DFT results

Compound; System; Theory; Remark; log₁₀ of the forward rate constant k_f (s⁻¹) at 200 °C; log₁₀ of the forward rate constant k_f (s⁻¹) at 300 °C; log₁₀ of the forward rate constant k_f (s⁻¹) at 400 °C
the reaction dmap* → CH3N(CH3)CH2C(CH3)O* + H* on Al/Ni-terminated NiAl(110) precovered with 2.4 dmap per nm²; 1.64 nm² cell, dmap: 1-dimethylamino-2-propoxide; harmonic transition-state theory on optB88-vdW//rev-vdW-DF2; "the same calculation in rev-vdW-DF2 missed its lab check on clean surfaces' barriers; the layer rearranges into a higher form than its reference, and a lower one may exist; the layer has a lower arrangement that the search missed"; 1.3; 3.1; 4.4